[RPBE at r²SCAN's lattice] c-Si, O–Te defect pair (O_i–Te_Si), charge +1, Cs symmetry: mean distance from O to 2 Si neighbours (for the defect's O, 64-site cell, one k-point) = 1.636 Å